Simulation summary

Q: What does transition-state theory on rev-vdW-DF2//r2SCAN+rVV10 (no better than guessing on published processes) give for the initial uptake of tetrakis(dimethylamido)hafnium after the inhibitor butanoic acid (100 Pa; a layer with a one-molecule gap in each cell wherever it stays) on bare W(110) versus amorphous Si3N4 with 4.3 NH2 and 4.3 NH per nm² (precursor at 10 Pa) (remark: this method missed its lab check on sticking probabilities; first steps on ideal surfaces, not a film's selectivity; one patch of a glass that a learned potential made; the slab has a lower form; this approach missed its lab check on selectivity; uptake on Si3N4 is rough; uptake on W(110) is rough)?
A: The log10 of the uptake rate on W(110) over that on Si3N4 (150 °C) is 27.6, the log10 of the uptake rate on W(110) over that on Si3N4 (250 °C) is 22.2 and the log10 of the uptake rate on W(110) over that on Si3N4 (350 °C) is 18.6.